Calculated properties

At the r2SCAN level, CaLaCd₂Si₂ [Imm2] shows an avg. distance from Ca to its 12 NNs of 3.336 angstrom.
According to r2SCAN, BaCaZn2Ge2 [Imm2] has an avg. distance from Ca to its 12 NNs of 3.375 angstrom.